LiReAl2 (space group I4/mmm)
functional: DFT (r2SCAN)
formation energy: -0.21 eV per atom